First-principles data

r2SCAN meta-GGA predicts that tetragonal AuAg₄O₄ (I4/m, No. 87) has a states at Fermi level with spin-orbit coupling of 0.44 per eV per atom. r2SCAN+rVV10 gives monoclinic AuPtSe₄ (C2/m, No. 12) a states at Fermi level with spin-orbit coupling of 0.32 per eV per atom. r2SCAN+rVV10 gives tetragonal BiAg₃Se₄ (I-42m, No. 121) a states at Fermi level with spin-orbit coupling of 0.43 per eV per atom. r2SCAN meta-GGA predicts that orthorhombic IrVHf (Imma, No. 74) has a states at Fermi level with spin-orbit coupling of 0.57 per eV per atom and a cohesive energy with spin-orbit coupling of 6.47 eV/atom. r2SCAN meta-GGA gives orthorhombic IrRu₃O₈ (Immm, No. 71) a states at Fermi level with spin-orbit coupling of 0.40 per eV per atom and a cohesive energy with spin-orbit coupling of 5.10 eV/atom. r2SCAN meta-GGA gives tetragonal AuPd₂Ba₅ (I4/mcm, No. 140) a states at Fermi level with spin-orbit coupling of 0.63 per eV per atom. r2SCAN meta-GGA gives orthorhombic PtPd₄Zr (Cmmm, No. 65) a states at Fermi level with spin-orbit coupling of 0.40 per eV per atom. r2SCAN+rVV10 gives tetragonal La₄SbSe₃ (I4/mmm, No. 139) a states at Fermi level with spin-orbit coupling of 0.53 per eV per atom. r2SCAN meta-GGA predicts that orthorhombic Pt₃Zr₂Si₄ (Cmce, No. 64) has a states at Fermi level with spin-orbit coupling of 0.33 per eV per atom and a cohesive energy with spin-orbit coupling of 5.91 eV/atom. r2SCAN meta-GGA predicts that hexagonal Ga₃Pt₂PdMg₃ (P-62m, No. 189) has a states at Fermi level with spin-orbit coupling of 0.31 per eV per atom. r2SCAN meta-GGA predicts that rhombohedral Cu₄HfSc₃ (R-3m, No. 166) has a states at Fermi level with spin-orbit coupling of 0.69 per eV per atom and a cohesive energy with spin-orbit coupling of 4.43 eV/atom. r2SCAN meta-GGA predicts that Ta6CoSn2 (P-62m) has a states at Fermi level with spin-orbit coupling of 0.46 per eV per atom. r2SCAN meta-GGA predicts that orthorhombic Au₃Cs₄As (Pmm2, No. 25) has a states at Fermi level with spin-orbit coupling of 0.19 per eV per atom. r2SCAN meta-GGA gives orthorhombic TiHf₃Sb₂ (Immm, No. 71) a states at Fermi level with spin-orbit coupling of 0.36 per eV per atom. r2SCAN meta-GGA gives Ni8Ge2Sb (C2/m) a states at Fermi level with spin-orbit coupling of 0.64 per eV per atom. r2SCAN+rVV10 predicts that monoclinic Bi₄Pd₂Ba₃ (C2/m, No. 12) has a states at Fermi level with spin-orbit coupling of 0.40 per eV per atom. r2SCAN meta-GGA predicts that tetragonal SnRhNiLaP (P4/nmm, No. 129) has a states at Fermi level with spin-orbit coupling of 0.56 per eV per atom. r2SCAN meta-GGA predicts that tetragonal BiGa₂Zr₅ (I4/mcm, No. 140) has a states at Fermi level with spin-orbit coupling of 0.91 per eV per atom. r2SCAN meta-GGA gives Sc5Si2Bi (I4/mcm) a states at Fermi level with spin-orbit coupling of 0.74 per eV per atom. r2SCAN meta-GGA predicts that orthorhombic Ir₄NiMn₃ (Pmmm, No. 47) has a states at Fermi level with spin-orbit coupling of 0.59 per eV per atom and a cohesive energy with spin-orbit coupling of 5.32 eV/atom. r2SCAN meta-GGA predicts that orthorhombic InAu₃Mg₂Gd₃ (Amm2, No. 38) has a states at Fermi level with spin-orbit coupling of 0.59 per eV per atom. r2SCAN meta-GGA gives hexagonal ZnAu₂Mg (P6₃/mmc, No. 194) a states at Fermi level with spin-orbit coupling of 0.34 per eV per atom. r2SCAN meta-GGA gives orthorhombic Pt₅Ni (Cmmm, No. 65) a states at Fermi level with spin-orbit coupling of 0.78 per eV per atom and a cohesive energy with spin-orbit coupling of 5.06 eV/atom. r2SCAN meta-GGA predicts that tetragonal Zn₄Au₈Sr (I4/mmm, No. 139) has a states at Fermi level with spin-orbit coupling of 0.31 per eV per atom.